First-principles data

r2SCAN meta-GGA run on Mg4AuIn2 (I4/mmm) finished: plasma energy (a) = 7.5 eV, plasma energy (c) = 5.5 eV
HSE06+SOC run on Zr2RuPtSb2 (I-42d), holes finished: highest power factor over relaxation time (with a coefficient of at least 100 microvolt per K, 300 K) = 13 ×10¹⁰ W/(m K² s)